formula, space group, case, theory, remark, ¹⁷O nuclear quadrupole coupling e²Qq/h [MHz], integrated spin magnetization in the atom's Voronoi volume [electrons]
HfSiO4, I41/amd, "Ti on Hf's site, charge -2, spin 1, about Cs symmetry, nucleus: O with 1 Si at 1.60 Å, 1 Hf at 2.05 Å and 1 Ti at 2.30 Å, 2.3 Å from the atom with the most spin, mean of 2 alike", r²SCAN on HSE06 geometries, -, -3.21, 0.019
ordered Hf0.5Zr0.5O2, "Pc, #7", "complex formed by Hf-site Ga and O-site N, polar orthorhombic phase, Hf and Zr in alternate (001) planes, charge +1, spin 1/2, on the O site with 2 Hf and 1 Zr at a mean 2.11 Å, about C1 symmetry, nucleus: O with 1 N at 1.38 Å, 1 Hf at 2.14 Å and 1 Zr at 2.31 Å, 1.38 Å from the atom with the most spin", r²SCAN on HSE06 geometries, -, -11.9, 0.123
sapphire (alumina), -, "complex formed by Al-site Ge and Al-site Zn, charge +1, spin 1/2, about C1 symmetry, nucleus: O with 4 Al at 1.86 to 1.98 Å, 4.62 Å from the atom with the most spin", r²SCAN on HSE06 geometries, -, 1.77, 0.035
baddeleyite (zirconia), -, "Zr-site Ga, charge +2, spin 3/2, about C1 symmetry, nucleus: O with 3 Zr at 2.18 to 2.24 Å, 2.62 Å from the atom with the most spin", r²SCAN on HSE06 geometries, "a lower, rearranged state exists", -11.6, 0.708
monoclinic hafnium oxide, "P2_1/c, #14", "complex formed by Hf-site Lu and Hf-site Zr, charge +1, spin 1, about C1 symmetry, nucleus: O with 2 Hf at 2.11 to 2.27 Å and 1 Lu at 2.25 Å, with the most spin", r²SCAN on HSE06 geometries, -, -10.8, 0.653
magnesium oxide (MgO), -, "Mg-site Au, charge 0, spin 1/2, about D4h symmetry, nucleus: O with 5 Mg at 2.04 to 2.15 Å and 1 Au at 2.19 Å, 2.19 Å from the atom with the most spin, mean of 4 alike", r²SCAN on HSE06 geometries, -, -3.81, 0.119